Simulation summary

| Crystal | Symmetry | Case | Method | Remark | Result |
|---|---|---|---|---|---|
| Bi2Se3O10 | C2/c, No. 15 | Co substituting for Bi, substituted fraction x = 1/4 | OFR2 | - | computed electronic gap between occupied and empty levels 0.669 eV |
| pilsenite (Bi4Te3) | - | Lu substituting for Bi (3-fold site), substituted fraction x = 1/16 | HSEsol+SOC | - | computed electronic gap between occupied and empty levels 0.000 eV |
| ordered Cd0.5Hg0.5Se0.25Te0.75 | Amm2, No. 38 | Sb substituting for Te (site 2 of 2), substituted fraction x = 1/12 | mBEEF | - | computed electronic gap between occupied and empty levels 0.000 eV |
| ordered TiSnS0.5Se3.5 | P3m1, No. 156 | - | optB86b-vdW | - | computed electronic gap between occupied and empty levels 0.000 eV |
| ZnBi2F12 | - | 2D sheet | HISS | - | computed electronic gap between occupied and empty levels 5.236 eV |
| Sr2MgZnBi4 | C2 | - | BEEF-vdW | - | computed electronic gap between occupied and empty levels 0.000 eV |
| ordered HfSe0.5Te1.5 | P-3m1, No. 164 | I substituting for Se, substituted fraction x = 1/6 | r²SCAN+D3(BJ) | - | computed electronic gap between occupied and empty levels 0.000 eV |
| Ge5C | P-3m1, No. 164 | As substituting for Ge (site 4 of 5), substituted fraction x = 1/40 | hybrid DFT (HSE06) | doubtful: the cell isn't fully relaxed | computed electronic gap between occupied and empty levels 0.000 eV |
| orthorhombic perovskite LaGaO3 | - | Eu substituting for La, substituted fraction x = 1/8 | hybrid DFT (HSE06) | - | computed electronic gap between occupied and empty levels 2.835 eV; net spin magnetic moment per cell 6 μB; max. atomic spin moment ms 5.909 μB |
| B-V2O5 | C2/c | Cl substituting for O (site 1 of 3), 10% Cl | hybrid DFT (HSE06) | - | computed electronic gap between occupied and empty levels 1.331 eV; net spin magnetic moment per cell 1 μB; max. atomic spin moment ms 0.683 μB |
| Sb2AsS2 | C2/m | Be substituting for As, 1 in 6 | HLE17 | doubtful: a missing or small moment may come from starting with too little spin, or none | computed electronic gap between occupied and empty levels 0.000 eV |
| M-YTaO4 | C2/c | Cu substituting for Ta, 25% Cu | HSE12s | doubtful: the cells may differ in a second way, such as a distortion that only some of them made, so their differences needn't come from the stated change | computed electronic gap between occupied and empty levels 2.593 eV |